Calculated properties

r²SCAN gives Al2 N2 O3 Si1 Sr1 [P2$_1$2$_1$2$_1$] a crystal density of 3.63 g/cm3, a formation energy with respect to competing phases of 3 meV/atom and a cohesive energy of 6.08 eV atom⁻¹. Measurements on Al2 N2 O3 Si1 Sr1 (P212121) find a density of 3.701 g/cm³ (orthorhombic, calculated from lattice parameters). GGA-PBEsol gives the (301) B2 Cr1 Ta2 surface [P4/mbm] (without spin polarization) an E$_{surf}$ of 4.00 J/m². r2SCAN+rVV10 predicts that Ag1 F3 Li2 [P$\bar{3}$m1] has a net magnetic moment μ of 0.00 Bohr magnetons per atom. r2SCAN+rVV10 gives In2AlSb3 [Imm2] a ΔH$_f$ of -0.21 eV atom⁻¹.